{"compound": "LiCuAlGaSe4", "space_group": "I-4", "method": "hybrid DFT (HSE06)", "ΔE_mix vs. I-42m LiCuAl2Se4 and I-42m LiCuGa2Se4 [meV/atom]": 0.852}
{"compound": "TiAlPt10P2", "space_group": "I4/mmm", "method": "MACE-MPA-0 (machine-learned potential)", "volume per atom [Å³/atom]": 15.3}
{"compound": "ScOBr", "system": "Ti-on-Sc substitution (Ti_Sc) in a sheet, 1 in 8", "method": "hybrid DFT (HSE06)", "E_vac − E_VBM [eV]": 6.56}
{"compound": "TaSn2", "space_group": "P6422", "method": "DFT (PBEsol)", "enthalpy of formation [eV atom⁻¹]": 0.01}
{"compound": "TiPtSi2 (100)", "space_group": "Pmn21", "system": "6.0 Å film", "method": "WC", "electronic DOS in a window of about ±0.2 eV centered on the Fermi energy [states/eV per atom]": 0.607}
{"compound": "TiTa2WN4 (11-20)", "space_group": "P3m1", "system": "7.2 Å film", "method": "DFT (PBEsol)", "surface energy [J/m^2]": 3.11}
{"compound": "HBiSe2O6", "space_group": "Cmc21", "system": "two-dimensional (2D) nanosheet, 1 layer", "method": "rVV10", "cleavage energy E_cl [J/m^2]": 0.19}
{"compound": "TiRu5Si4", "space_group": "P4/mmm", "method": "r2SCAN+D3(BJ)-ATM", "remark": "doubtful: it includes the strain energy of another functional's geometry", "enthalpy of formation [eV atom⁻¹]": -0.73}